First-principles data

An O atom (bonded to 1 In, 2 Ga and 1 Zn; 3.24 Å from the defect) at interstitial H (charge -1; as H on metal; nearest metals Zn at 1.7 Å, Zn at 1.9 Å, In at 2.2 Å, Ga at 2.7 Å and Ga at 3.1 Å) in non-crystalline InGaZnO4 formed by cooling at 3 kelvin per picosecond was studied in LAK on r²SCAN geometries (remark: such values missed their lab check; a learned potential made the glass; usually not the lowest form at this charge; includes a lasting rearrangement of the glass), where its quadrupole coupling C_Q of ¹⁷O equals 2.74 MHz.